Computed values

Within MS2, L21 TaFe2Al is found to have an average volume per atom of 12.6 Å3/atom. Li3AgTe (P63/m) was studied in SevenNet-l3i5 (machine-learned potential) (remark: without LO-TO splitting), where its top zone-centre optical mode equals 303 cm⁻¹. YZnBC (P4/nmm) was studied in DFT-PBEsol, where its heat of formation equals -0.33 eV/atom. Within r²SCAN+SOC, MgHg4SeTe4 (Imm2) is found to have an average volume per atom of 33.4 Å3/atom. BeZnPb2Sb3P (P1) was studied in DFT-PBEsol, where its average volume per atom equals 28.1 Å3/atom. Within SevenNet-0 (machine-learned potential), BaSrCa2O4 (P4/mmm) is found to have a Debye temperature derived from elastic moduli of 426.4 K. Ta2Si (ditantalum silicide) (P-3m1) (-3% biaxial strain in the (10-10) plane, other dimensions held) was studied in DFT (r2SCAN), where its wavenumber of the lowest-lying optical phonon at the Brillouin zone centre (negative if imaginary) equals 131.1 cm⁻¹. Within PET-OMat-S+D3(BJ) (machine-learned potential), LiNbCoAl (F-43m) is found to have an average volume per atom of 12.7 Å3/atom. Within DD-r²SCANH, Rb2AgInCl6 double perovskite (Fm-3m) is found to have a computed minimum direct band gap of 3.933 eV. Within GW (G0W0 from r²SCAN), RbYF4 (P4/mmm) is found to have a computed minimum direct band gap of 9.989 eV. Within DFT-PBEsol, ordered MgSe0.25Te0.75 (Cmmm) is found to have a G_VRH of 34.98 GPa, a polycrystalline Young's modulus (Hill) of 86.10 GPa, a νH of 0.231, a polycrystalline P-wave velocity of 4.583 km/s and an isotropic aggregate VS of 2.711 km/s. Na2GaI3 (Immm) was studied in TASK, where its computed band-gap energy equals 3.65 eV.